Calculated properties

Crystal  System  Theory  Remark  Result
amorphous InGaZnO4 (cooled at 270 K/ps)  Ga atom (bonded to 4 O at 1.83 to 1.89 Å), defect-free, quenched sample 1  HSE06 on r2SCAN geometries  such values missed their lab check; a learned potential made the glass; the sign means little, as η is near 1  nuclear quadrupole coupling constant C_Q of ⁷¹Ga 13.4 MHz
amorphous gallium-zinc oxide (5:1 Ga:Zn)  Ga atom (bonded to 4 O; 3.87 Å from the defect) (the higher in coupling of 2 such) at an O vacancy holding one H (charge -1; as H on metal; the missing O was bonded to 3 Ga; nearest metals Ga at 1.6 Å, Ga at 1.8 Å, Ga at 2.1 Å, Ga at 3.4 Å and Ga at 3.4 Å)  r²SCAN  such values missed their lab check; a learned potential made the glass; metals trap two of the electrons, and in HSE06 such forms are almost never as stable as charge +1  nuclear quadrupole coupling constant C_Q of ⁷¹Ga 13.3 MHz; asymmetry parameter η of the electric field gradient tensor 0.38
amorphous InGaZnO_x (In/Ga/Zn molar ratio 1/3/2)  Ga atom (bonded to 4 O; 2.87 Å from the defect) at interstitial H (charge +1; as a hydroxyl; nearest metals Zn at 2.4 Å, In at 2.5 Å, In at 2.8 Å, Ga at 2.9 Å and Zn at 2.9 Å)  r²SCAN  such values missed their lab check; a learned potential made the glass  nuclear quadrupole coupling constant C_Q of ⁷¹Ga 32.9 MHz; asymmetry parameter η of the electric field gradient tensor 0.50
Ga2O3 in the amorphous phase  Ga atom (bonded to 4 O; 3.79 Å from the defect) at interstitial H (charge -1; as a hydroxyl; nearest metals Ga at 2.0 Å, Ga at 2.5 Å, Ga at 2.5 Å, Ga at 3.1 Å and Ga at 3.7 Å)  HSE06 on r2SCAN geometries  such values missed their lab check; a learned potential made the glass; metals trap two of the electrons, and in HSE06 such forms are almost never as stable as charge +1  nuclear quadrupole coupling constant C_Q of ⁷¹Ga -17.7 MHz
amorphous InGaZnO_x (In/Ga/Zn molar ratio 2/1/1)  Ga atom (bonded to 6 O; 3.97 Å from the defect) at an O vacancy holding two H (charge 0; as two H on metals; the missing O was bonded to 4 In; nearest metals In at 1.9 Å, In at 2.4 Å, In at 2.6 Å, In at 3.5 Å and In at 3.6 Å)  r²SCAN  such values missed their lab check; a learned potential made the glass; includes a lasting rearrangement of the glass; the sign means little, as η is near 1  nuclear quadrupole coupling constant C_Q of ⁷¹Ga 6.7 MHz; asymmetry parameter η of the electric field gradient tensor 0.90